{"formula": "α-quartz silicon dioxide (0001)", "sg": "P3₂21, trigonal", "case": "9.1 Å thick", "xc": "GGA-PBEsol", "surface energy σ [J/m2]": 2.38, "experiment": "SiO2 (quartz, P3121): mean surface energy 0.78 J/m² (powder)"}
{"formula": "Ti2HfCN2", "sg": "Imm2", "case": "(010) surface, 6.5 Å film", "xc": "GGA-PBEsol", "surface energy σ [J/m2]": 1.66}
{"formula": "hexagonal HfMoN₂ (112̄0)", "sg": "P6̄m2, hexagonal", "case": "8.8 Å thick", "xc": "GGA-PBE", "remark": "doubtful: it includes the strain energy of another functional's geometry", "surface energy σ [J/m2]": 2.17}
{"formula": "orthorhombic iron diantimonide (001)", "sg": "Pnnm, orthorhombic", "case": "5.0 Å thick", "xc": "GGA-PBE", "surface energy σ [J/m2]": 0.82}
{"formula": "rhombohedral Pb₄SnSeTe₄ (112̄0)", "sg": "R3m, rhombohedral", "case": "4.6 Å thick", "xc": "GGA-PBE", "surface energy σ [J/m2]": 0.16}
{"formula": "Hf3Sb", "sg": "P63/mmc", "case": "(0001) surface, 7.7 Å film", "xc": "GGA-PBEsol", "remark": "doubtful: it includes the strain energy of another functional's geometry", "surface energy σ [J/m2]": 1.40}
{"formula": "monoclinic lanthanum tantalate (010)", "sg": "C2/c, monoclinic", "case": "11.4 Å thick", "xc": "GGA-PBEsol", "surface energy σ [J/m2]": 1.17}
{"formula": "copper (110)", "case": "8.7 Å thick", "xc": "SevenNet-l3i5 (machine-learned potential)", "surface energy σ [J/m2]": 1.64, "experiment": "Cu (Fm-3m): mean surface energy 1.73 J/m² (at high temperature, in vacuum or inert gas, zero creep)"}
{"formula": "orthorhombic Ta₂NbC₃ (010)", "sg": "Immm, orthorhombic", "case": "9.0 Å thick", "xc": "r²SCAN", "remark": "doubtful: it includes the strain energy of another functional's geometry", "surface energy σ [J/m2]": 1.60}
{"formula": "GaVC2", "sg": "P3m1", "case": "(11-20) surface, 6.7 Å film", "xc": "PET-OMAD-S (machine-learned potential)", "surface energy σ [J/m2]": 1.34}
{"formula": "omega-phase titanium (112̄0)", "case": "6.8 Å thick", "xc": "GGA-PBEsol", "surface energy σ [J/m2]": 2.31, "experiment": "Ti (P63/mmc): mean surface energy 1.7 J/m²"}
{"formula": "trigonal InGa₂As₃ (112̄0)", "sg": "P3m1, trigonal", "case": "6.3 Å thick", "xc": "GGA-PBE", "surface energy σ [J/m2]": 0.52}
{"formula": "trigonal Al₂Cu (101̄0)", "sg": "P3̄m1, trigonal", "case": "12.3 Å thick", "xc": "PET-OMat-S (machine-learned potential)", "surface energy σ [J/m2]": 1.03}
{"formula": "trigonal YScAlN₃ (112̄0)", "sg": "P3m1, trigonal", "case": "8.0 Å thick", "xc": "PET-OMAD-S+D3(BJ) (machine-learned potential)", "surface energy σ [J/m2]": 2.88}
{"formula": "layered hexagonal aluminum nitride (101̄0)", "case": "11.5 Å thick", "xc": "CHGNet 0.3.0 (machine-learned potential)", "surface energy σ [J/m2]": 1.37}
{"formula": "InAlPSb", "sg": "P3m1", "case": "(11-20) surface, 4.3 Å film", "xc": "WC", "remark": "doubtful: it includes the strain energy of another functional's geometry", "surface energy σ [J/m2]": 0.36}
{"formula": "hexagonal ordered FeSe₀.₅Te₀.₅ (112̄0)", "sg": "P6̄m2, hexagonal", "case": "3.9 Å thick", "xc": "PET-OMat-S (machine-learned potential)", "surface energy σ [J/m2]": 0.08}
{"formula": "orthorhombic Ge₂N₂O (010)", "sg": "Cmc2₁, orthorhombic", "case": "11.7 Å thick", "xc": "RPBE", "remark": "doubtful: it includes the strain energy of another functional's geometry", "surface energy σ [J/m2]": 1.27}
{"formula": "fcc lithium metal (001)", "case": "12.9 Å thick", "xc": "GGA-PBE", "surface energy σ [J/m2]": 0.48}
{"formula": "C3Si", "sg": "R3m", "case": "(11-20) surface, 7.1 Å film", "xc": "Tersoff (force field)", "surface energy σ [J/m2]": 0.88}
{"formula": "trigonal Pb₃SeTe₂ (101̄0)", "sg": "P3̄m1, trigonal", "case": "3.9 Å thick", "xc": "GGA-PBEsol", "surface energy σ [J/m2]": 0.54}
{"formula": "FeSi-type cobalt monosilicide (001)", "case": "8.8 Å thick", "xc": "GGA-PBE", "remark": "doubtful: it includes the strain energy of another functional's geometry", "surface energy σ [J/m2]": 1.89}
{"formula": "L10 MnGa", "sg": "P4/mmm", "case": "(110) surface, 3.8 Å film", "xc": "CHGNet 0.3.0 (machine-learned potential)", "surface energy σ [J/m2]": 0.80}
{"formula": "SrH2", "sg": "Fm-3m", "case": "(111) surface, 6.8 Å film", "xc": "GGA-PBEsol", "remark": "doubtful: it includes the strain energy of another functional's geometry", "surface energy σ [J/m2]": 0.35}
{"formula": "monoclinic Co₃Cu₂ (001)", "sg": "C2/m, monoclinic", "case": "3.9 Å thick", "xc": "GGA-PBEsol", "surface energy σ [J/m2]": 2.36}
{"formula": "ZrPtSi", "sg": "Pnma", "case": "(010) surface, 7.8 Å film", "xc": "GGA-PBEsol", "remark": "doubtful: it includes the strain energy of another functional's geometry", "surface energy σ [J/m2]": 2.54}
{"formula": "Fe2Ni", "sg": "I4/mmm", "case": "(110) surface, 3.5 Å film", "xc": "PET-OMat-S (machine-learned potential)", "surface energy σ [J/m2]": 2.44}
{"formula": "ZrRuN2", "sg": "R-3m", "case": "(11-20) surface, 8.3 Å film", "xc": "GGA-PBE", "surface energy σ [J/m2]": 2.76}
{"formula": "monoclinic PbSnTe₂ (010)", "sg": "C2/m, monoclinic", "case": "9.2 Å thick", "xc": "MACE-MPA-0 (machine-learned potential)", "surface energy σ [J/m2]": 0.18}
{"formula": "hexagonal Sc₂CuGeN₄ (112̄0)", "sg": "P6̄m2, hexagonal", "case": "5.1 Å thick", "xc": "GGA-PBEsol", "surface energy σ [J/m2]": 1.18}
{"formula": "monoclinic silicon carbide (010)", "sg": "Cm, monoclinic", "case": "4.2 Å thick", "xc": "GGA-PBE", "surface energy σ [J/m2]": 1.39, "experiment": "SiC (hexagonal, P63mc): mean surface energy 3 J/m²"}
{"formula": "NiAs-type chromium antimonide (101̄0)", "case": "7.0 Å thick", "xc": "GGA-PBEsol", "remark": "doubtful: it includes the strain energy of another functional's geometry", "surface energy σ [J/m2]": 1.16}